DFT results

Task: estimate the r²SCAN result for MoPt2Si3 (molybdenum platinum silicide) in Pmc2_1.
Answer: modulus of elasticity in shear 103 GPa, elastic modulus 265 GPa, Poisson's coefficient ν 0.29, ρ_calc 10.7 g cm⁻³, bulk modulus of elasticity 208 GPa and universal anisotropy 0.39

Task: estimate the r²SCAN result for Ca2Cu4SnAs3 (calcium copper tin arsenide) in P-4m2.
Answer: modulus of elasticity in shear 32.6 GPa, elastic modulus 86.4 GPa, Poisson's coefficient ν 0.33, ρ_calc 6.13 g cm⁻³, bulk modulus of elasticity 83.2 GPa and universal anisotropy 0.19

Q: What does r²SCAN give for NiAs-type CoSb in P6_3/mmc?
A: The modulus of elasticity in shear is 75.5 GPa, the elastic modulus is 185 GPa, the Poisson's coefficient ν is 0.23, the ρ_calc is 8.96 g cm⁻³, the bulk modulus of elasticity is 113 GPa and the universal anisotropy is 0.21.
When it is measured, the density is 8.8 g/cm³ (hexagonal, 298 K).

Task: estimate the r²SCAN result for Na2CuRhO4 (sodium copper rhodium oxide) in P2/m.
Answer: modulus of elasticity in shear 70.4 GPa, elastic modulus 179 GPa, Poisson's coefficient ν 0.27, ρ_calc 5.51 g cm⁻³, bulk modulus of elasticity 127 GPa and universal anisotropy 0.23

Task: estimate the r²SCAN result for intermetallic ZrFe4Al8 in I4/mmm.
Answer: modulus of elasticity in shear 94.9 GPa, elastic modulus 228 GPa, Poisson's coefficient ν 0.20, ρ_calc 4.81 g cm⁻³, bulk modulus of elasticity 128 GPa and universal anisotropy 0.32

Task: estimate the r²SCAN+rVV10 result for BaYbCdSb2 in Cmc21.
Answer: modulus of elasticity in shear 25.5 GPa, elastic modulus 63.4 GPa, Poisson's coefficient ν 0.24, ρ_calc 6.87 g cm⁻³, bulk modulus of elasticity 40.2 GPa and universal anisotropy 0.54

Task: estimate the r²SCAN result for YCuS2 (yttrium copper sulfide) in P2/m.
Answer: modulus of elasticity in shear 36.3 GPa, elastic modulus 93.1 GPa, Poisson's coefficient ν 0.28, ρ_calc 4.40 g cm⁻³, bulk modulus of elasticity 69.8 GPa and universal anisotropy 0.86

Task: estimate the r²SCAN result for Ru2MoSi in P4/mmm.
Answer: modulus of elasticity in shear 154 GPa, elastic modulus 393 GPa, Poisson's coefficient ν 0.28, ρ_calc 10.1 g cm⁻³, bulk modulus of elasticity 296 GPa and universal anisotropy 0.20

Q: What does r²SCAN give for Na2UO2(P2O7) in Pna2_1?
A: The modulus of elasticity in shear is 25.4 GPa, the elastic modulus is 66.7 GPa, the Poisson's coefficient ν is 0.31, the ρ_calc is 4.33 g cm⁻³, the bulk modulus of elasticity is 57.3 GPa and the universal anisotropy is 2.3.

Q: What does r²SCAN give for intermetallic ScHf2NbCo8 in R3m?
A: The modulus of elasticity in shear is 80.3 GPa, the elastic modulus is 209 GPa, the Poisson's coefficient ν is 0.30, the ρ_calc is 9.96 g cm⁻³, the bulk modulus of elasticity is 178 GPa and the universal anisotropy is 0.33.

Task: estimate the r²SCAN+rVV10 result for C5H10Cl3MoO2 in P-1.
Answer: modulus of elasticity in shear 6.1 GPa, elastic modulus 15.7 GPa, Poisson's coefficient ν 0.28, ρ_calc 2.04 g cm⁻³, bulk modulus of elasticity 11.4 GPa and universal anisotropy 1.4

Task: estimate the r²SCAN result for intermetallic MgNiCuSn in F-43m.
Answer: modulus of elasticity in shear 44.7 GPa, elastic modulus 118 GPa, Poisson's coefficient ν 0.32, ρ_calc 7.37 g cm⁻³, bulk modulus of elasticity 112 GPa and universal anisotropy 2.8